Formula & Symmetry & Case & Method & Remark & Work function [eV] \\
\hline
Sc2Zr3C4 & C2/m & (001) surface, 14.1 Å film & PBEsol & - & 2.50 \\
SrCo$_{2}$PAs & No. 107 & (100)-oriented surface, 3.8 Å slab & PBEsol+SOC & - & 4.57 \\
HfNb$_{2}$Si$_{2}$ & - & film with its surfaces parallel to the (100) planes, around 10 Å in thickness, indices relative to the ordered structure's axes, outermost Nb exchanged for Zr & HSE06 & - & 3.63 \\
Mg$_{6}$Si$_{2}$N & No. 225 & (111)-oriented surface, 19.5 Å slab & LDA & - & 4.08 \\
BaRh2In5 & - & (010) film, about 8 Å thick (on the ordered crystal's own axes), with Ga for the outermost In & HSE06 & - & 3.85 \\
V4ZnAlC2 & P-6m2 & (11-20) surface, 5.8 Å film & LDA & - & 3.52 \\
NbW$_{2}$Ge$_{2}$Si$_{4}$ & No. 107 & (110)-oriented surface, 4.6 Å slab & HISS & - & 4.57 \\
NbTi2C3 & P-3m1 & (10-10) surface, 8.0 Å film & HSE12 & - & 4.05 \\
fluorite-type AuGa$_{2}$ & - & (111)-oriented surface, 3.5 Å slab & r2SCAN+rVV10 & doubtful & 4.31 \\
La$_{3}$Ga$_{2}$Ge$_{4}$ & No. 12 & (001)-oriented surface, 8.5 Å slab & r2SCAN & - & 3.93 \\
Sc4InGaN2 & P-6m2 & (11-20) surface, 8.0 Å film & r2SCAN+SOC & - & 2.92 \\
cerium dicarbide & - & film with its surfaces parallel to the (110) planes, ≈10 Å thick, Ce → Ca substitution at the outermost Ce sites & vdW-DF2 & - & 3.37 \\
Ti$_{6}$C$_{5}$ & - & film with its surfaces parallel to the (110) planes, approximately 9 Å thick & HISS & - & 2.59 \\
Y$_{2}$OBr$_{2}$ & - & neutral vacant O site (VO) in a sheet, 20 atoms/cell & r2SCAN+D3(BJ)-ATM & doubtful & 4.34 \\
La$_{6}$IrSn$_{2}$ & No. 189 & (10-10)-oriented surface, 22.0 Å slab & vdW-DF-cx & - & 1.77 \\
Pt4Pd3Sb & I4/mmm & (100) surface, 4.0 Å film & HSE06 & - & 5.27 \\